We ran DFT-r2SCAN on an O atom (bonded to 2 Ga and 1 Zn; 3.13 Å from the defect) at an O vacancy (charge 0; the missing O was bonded to 2 Ga and 1 Zn; nearest metals Ga at 1.6 Å, Ga at 1.7 Å, Zn at 2.6 Å, Ga at 3.3 Å and Zn at 3.5 Å) in amorphous InGaZnO4 of low density (5.24 g/cm³) (remark: such values missed their lab check; a learned potential made the glass) and found that its ¹⁷O NMR quadrupolar coupling parameter C_Q is 5.46 MHz and its EFG asymmetry parameter η is 0.26.